We ran r2SCAN on the (001) facet of Co3Ni in Pmmn (12.8 Å film) and found that its computed E_gap is 0.00 eV.
We ran WC on the (10-10) facet of HfZr2C3 in P-3m1 (5.7 Å film) and found that its computed E_gap is 0.00 eV.
We ran r2SCAN+D3(BJ)-ATM on a 2D form of W2Mo3S4Se6 in Cm (2 layers) and found that its computed E_gap is 1.30 eV.
When Ta4VB6 in P2/m is calculated with PBEsol, the computed E_gap is 0.00 eV.
When the (110) surface of Ba2P in Fd-3m (11.6 Å film) is calculated with HISS, the computed E_gap is 0.00 eV.
When Ca4Cu3NiSi8 in C2/m is calculated with r2SCAN, the computed E_gap is 0.00 eV.
When the (010) facet of SrWGaO5 in C2/c (9.1 Å film) is calculated with r2SCAN, the computed E_gap is 2.24 eV.
We ran HSE12s on a slab cut parallel to the (100) plane of Y2Zn2Al (about 10 Å thick (on the ordered crystal's own axes), with Sc for the outermost Y) and found that its computed E_gap is 0.00 eV.
We ran HSE06 on La2YMn4Sn4 in Immm (remark: not the ground state) and found that its computed E_gap is 0.00 eV.
We ran HSE06 on ordered InAs0.2Sb0.8 in Imm2 and found that its computed E_gap is 0.17 eV.
We ran HSE06 on Cu2HgSiSe2Te2 in Fmm2 and found that its computed E_gap is 0.72 eV.
When KCuTe in P6_3/mmc is calculated with HSE06, the computed E_gap is 1.60 eV.
We ran TPSSh on Cu2ZnSiS3Se in Ama2 and found that its computed E_gap is 1.79 eV.
We ran HSE06 on BiPS in Pnma and found that its computed E_gap is 0.00 eV.
When Mn2CoZn in F-43m is calculated with HSE06, the computed E_gap is 0.00 eV.
When the (010) facet of TiWB2 in Pmc2_1 (9.0 Å film) is calculated with MS-PBEl, the computed E_gap is 0.00 eV.